1. Si16.5Ta9.2Al7.3O67 glass: a learned potential specific mass 3.646 g cm⁻³, total atom concentration 64.487 atoms/nm³, mean coordination of the cations 4.322